{"formula": "MoCp2Cl2 adsorbed on Mo(110) precovered with 24.0 B per nm²", "case": "1.75 nm² cell", "xc": "optB88-vdW//rev-vdW-DF2", "remark": "the same calculation in rev-vdW-DF2 missed its lab check on clean surfaces; the search may have missed a lower arrangement of the layer", "ΔE_ads (negative for stable adsorption) [eV]": -2.13}
{"formula": "Ir(hfac)(CO)2 adsorbed on Ir(111) precovered with 1.2 hfac per nm²", "case": "1.61 nm² cell, hfac: hexafluoroacetylacetonate", "xc": "optB88-vdW//rev-vdW-DF2", "remark": "the same calculation in rev-vdW-DF2 missed its lab check on clean surfaces", "ΔE_ads (negative for stable adsorption) [eV]": -3.04, "adsorption energy relative to that on the clean surface (positive = destabilized) [eV]": -0.20}
{"formula": "SF6 on pristine hexagonal wurtzite ZnO(10-10)", "case": "coverage 0.75 per nm², intact", "xc": "rev-vdW-DF2//r2SCAN+rVV10", "remark": "not checked against measurements", "binding energy to the surface (negative if bound) [eV]": -0.22}
{"formula": "Rh(MeCp)(chd) adsorbed on Rh(100)", "case": "chd: 1,3-cyclohexadiene", "xc": "RPBE//rev-vdW-DF2", "remark": "the same calculation in rev-vdW-DF2 missed its lab check; an adsorbed state has a lower form, perhaps behind a barrier", "ΔE_ads (negative for stable adsorption) [eV]": 0.17, "formation energy, ΔE_form, using solid Rh, CH4 gas and H2 gas as references [eV]": 14.76}
{"formula": "enol tautomer of hexafluoroacetylacetone adsorbed on a bare platinum (111) surface", "case": "coverage 0.94 per nm², intact", "xc": "rev-vdW-DF2", "remark": "the same calculation in r2SCAN+rVV10 missed its lab check", "binding energy to the surface (negative if bound) [eV]": -1.13}
{"formula": "XeF2 on aminated m-HfO2(001) (3.8 bridging NH2 and 3.8 bridging OH per nm²)", "case": "coverage 0.95 per nm², intact", "xc": "HSE06-D3//r2SCAN+rVV10", "remark": "not checked against measurements; the surface is metastable, as it has a lower form; at best metastable, as a reacted form is lower in r2SCAN+rVV10", "binding energy to the surface (negative if bound) [eV]": -0.56}
{"formula": "SiCl4 on nickel-terminated δ-Ni2Si(100) (axes b < a < c) with a pre-existing PF3 coverage of 2.9 per nm²", "case": "1.05 nm² cell", "xc": "RPBE//rev-vdW-DF2", "remark": "the same calculation in rev-vdW-DF2 missed its lab check on clean surfaces", "ΔE_ads (negative for stable adsorption) [eV]": 0.52, "adsorption energy relative to that on the clean surface (positive = destabilized) [eV]": 0.43}
{"formula": "adsorbed PH3 on rutile GeO2(110) after fluorination to 5.6 terminal plus 5.6 bridging F per nm²", "case": "coverage 0.93 per nm², intact", "xc": "RPBE-D3//r2SCAN+rVV10", "remark": "not checked against measurements; depends on the slab's thickness", "binding energy to the surface (negative if bound) [eV]": -0.24}
{"formula": "SiH2I2 adsorbed on bare rutile-phase TiO2(110)", "case": "coverage 0.87 per nm², intact", "xc": "RPBE-D3//r2SCAN+rVV10", "remark": "not checked against measurements; depends on the slab's thickness; at best metastable, as a reacted form is lower in r2SCAN+rVV10", "binding energy to the surface (negative if bound) [eV]": -0.80}
{"formula": "Si2Cl6 adsorbed on Si-terminated PtSi(011) (axes b < a < c) precovered with 3.8 CH2CHCH2 per nm²", "case": "1.58 nm² cell", "xc": "RPBE//rev-vdW-DF2", "remark": "the same calculation in rev-vdW-DF2 missed its lab check on clean surfaces", "ΔE_ads (negative for stable adsorption) [eV]": 0.46, "adsorption energy relative to that on the clean surface (positive = destabilized) [eV]": 0.11}
{"formula": "H2 on the Al/Rh-terminated (110) surface of RhAl at an initial CH3 coverage of 8.9 nm⁻²", "case": "1.01 nm² cell", "xc": "rev-vdW-DF2", "remark": "this method missed its lab check on clean surfaces", "ΔE_ads (negative for stable adsorption) [eV]": -0.06}
{"formula": "Al(CH3)2Cl adsorbate on Al-terminated Al3Ti(110) bearing 8.6 Br atoms nm⁻²", "case": "1.4 nm² cell", "xc": "r2SCAN+rVV10//rev-vdW-DF2", "remark": "the same calculation in rev-vdW-DF2 missed its lab check on clean surfaces; the surface itself rearranges; the layer rearranges into a lower form than its reference; may include a further rebuilding of the surface", "ΔE_ads (negative for stable adsorption) [eV]": -0.29}
{"formula": "I(ads) on Ru(0001) carrying 1.3 preadsorbed hfac ligands per square nanometre", "case": "1.59 nm² cell, hfac: hexafluoroacetylacetonate", "xc": "r2SCAN+rVV10//rev-vdW-DF2", "remark": "the same calculation in rev-vdW-DF2 missed its lab check on clean surfaces", "ΔE_ads (negative for stable adsorption) [eV]": -3.93}
{"formula": "iPrOH adsorbed on hydroxylated β-Ga2O3(010), with 5.8 terminal OH and 5.8 bridging OH per nm²", "case": "coverage 0.73 per nm², intact", "xc": "r2SCAN+rVV10", "remark": "not checked against measurements", "binding energy to the surface (negative if bound) [eV]": -1.19}
{"formula": "SiH2(NEt2)2 adsorbed on Si(100)-(2×1), with one NH2 and one H on each dimer, and every NH2 on the same side of the row", "case": "coverage 0.42 per nm², intact", "xc": "r2SCAN+rVV10", "remark": "not checked against measurements", "binding energy to the surface (negative if bound) [eV]": -0.65}
{"formula": "WO2Cl2 on Si-terminated tetragonal WSi2(112) with 18.5 preadsorbed W atoms per nm²", "case": "1.24 nm² cell", "xc": "r2SCAN+rVV10//rev-vdW-DF2", "remark": "the same calculation in rev-vdW-DF2 missed its lab check on clean surfaces; the surface itself rearranges; an adsorbed state may be short-lived; it may split as it lands; the layer is metastable", "ΔE_ads (negative for stable adsorption) [eV]": -8.59}
{"formula": "MoBr4 on Si-terminated tetragonal MoSi2(112) with 5.6 preadsorbed I atoms per nm²", "case": "1.24 nm² cell", "xc": "r2SCAN+rVV10//rev-vdW-DF2", "remark": "the same calculation in rev-vdW-DF2 missed its lab check on clean surfaces; the surface itself rearranges; the layer rearranges into a higher form than its reference, and a lower one may exist; the search may have missed a lower arrangement of the layer", "ΔE_ads (negative for stable adsorption) [eV]": -0.22}
{"formula": "Ni(CO)4(ads) on NiAl(100) with Al termination", "xc": "r2SCAN+rVV10//rev-vdW-DF2", "remark": "the same calculation in rev-vdW-DF2 missed its lab check; some starts fell apart, so it may be short-lived", "ΔE_ads (negative for stable adsorption) [eV]": -2.44, "energy of formation from Ni(s), CH4(g), H2O(g) and H2(g) [eV]": 6.88}
{"formula": "atomic I adsorbed on Al-terminated θ-CuAl2(001) precovered with 21.9 Cu per nm²", "case": "1.46 nm² cell", "xc": "rev-vdW-DF2", "remark": "this method missed its lab check on clean surfaces; the surface itself rearranges; the layer rearranges into a lower form than its reference; the layer is metastable", "ΔE_ads (negative for stable adsorption) [eV]": -2.62, "adsorption energy relative to that on the clean surface (positive = destabilized) [eV]": 0.22}
{"formula": "amorphous Ta2O5 bearing 4.7 OH per nm², with adsorbed O2", "case": "coverage 0.79 per nm², intact", "xc": "ωB97M-V//r2SCAN+rVV10", "remark": "not checked against measurements; one small patch, and a learned potential made the glass; the surface is metastable, as it has a lower form", "binding energy to the surface (negative if bound) [eV]": -0.21}
{"formula": "CH3F adsorbed on Hf/N-terminated HfN(100)", "xc": "RPBE//rev-vdW-DF2", "remark": "the same calculation in rev-vdW-DF2 missed its lab check", "ΔE_ads (negative for stable adsorption) [eV]": -0.01, "formation energy referenced to gas-phase CH4, HF and H2 [eV]": 1.20}
{"formula": "Co(acac)3 adsorbed on Co/Si-terminated CoSi(100) precovered with 1.9 N(CH3)2 per nm²", "case": "1.56 nm² cell, acac: acetylacetonate", "xc": "rev-vdW-DF2", "remark": "this method missed its lab check on clean surfaces", "ΔE_ads (negative for stable adsorption) [eV]": -1.11, "adsorption energy relative to that on the clean surface (positive = destabilized) [eV]": 1.05}
{"formula": "Si2Cl6 adsorbed on the Si-terminated C54-TiSi2(111) surface precovered with 8.8 Si atoms/nm²", "case": "1.36 nm² cell", "xc": "RPBE//rev-vdW-DF2", "remark": "the same calculation in rev-vdW-DF2 missed its lab check on clean surfaces", "ΔE_ads (negative for stable adsorption) [eV]": 0.46, "adsorption energy relative to that on the clean surface (positive = destabilized) [eV]": 0.08}
{"formula": "MoBr4 adsorbed on Si-terminated Mo3Si(110) precovered with 7.4 CH3 per nm²", "case": "1.35 nm² cell", "xc": "r2SCAN+rVV10//rev-vdW-DF2", "remark": "the same calculation in rev-vdW-DF2 missed its lab check on clean surfaces; the layer has a lower arrangement that the search missed", "ΔE_ads (negative for stable adsorption) [eV]": -0.52}